DFT results

| compound | space group | functional | result |
|---|---|---|---|
| Y2NiAuGa4 | #38 | r²SCAN | ⟨ε2^inter⟩ (800–2500 nm) 28 |
| ScTa3Mn8 | Cm | r²SCAN | plasma frequency ωp 1.65 eV; RMS Fermi velocity 1.50 ×10⁵ m/s; interconnect figure of merit ρλ 29.8 ×10⁻¹⁶ Ω m²; smallest principal plasma frequency 1.20 eV; Drude plasma energy (maximum over directions) 2.05 eV; ρλ along the most favorable axis 20.9 ×10⁻¹⁶ Ω m² |
| CaBiAlO4 | #63 | r²SCAN | average volume per atom 14 Å3/atom |
| Mn5Rh6Sb | #71 | r²SCAN | Mn 3d electron count per atom (filled states) 5.5; barycentre of the filled part of the Mn 3d band referenced to the Fermi energy -2.57 eV; Rh 4d electron count per atom (filled states) 8.5; barycentre of the filled part of the Rh 4d band referenced to the Fermi energy -2.51 eV; Sb 5s electron count per atom (filled states) 1.5; barycentre of the filled part of the Sb 5s band referenced to the Fermi energy -10.81 eV |